Q: What does PBE+D3(BJ) give for MoVSSe3 (space group P3m1) (+2% biaxial strain in the (0001) plane, other dimensions held)?
A: The magnetic moment per atom is 0.13 μ_B/atom.

Q: What does optB88-vdW give for NiAs-type CrSb (space group P63/mmc)?
A: The magnetic moment per atom is 1.37 μ_B/atom.

Q: What does PBE+U give for CaCoNbO5 (space group C2/c)?
A: The magnetic moment per atom is 0.00 μ_B/atom.

Task: estimate the r²SCAN+rVV10 result for Co2PdPtNi2 (space group P3m1) (-1.6% uniaxial strain along [0001]).
Answer: magnetic moment per atom 0.99 μ_B/atom

Q: What does DFT-PBE give for a sheet of HfVSe2Te2?
A: The magnetic moment per atom is 0.23 μ_B/atom.

Q: What does DFT (LDA) give for Co2Ag3Cu11 (space group P3m1) (-0.8% uniaxial strain along [0001])?
A: The magnetic moment per atom is 0.18 μ_B/atom.

Task: estimate the DFT-PBE result for V9CoC6 (space group I4/m).
Answer: magnetic moment per atom 0.00 μ_B/atom

Q: What does PBE+U give for AgVF4 (space group C2/c)?
A: The magnetic moment per atom is 0.33 μ_B/atom.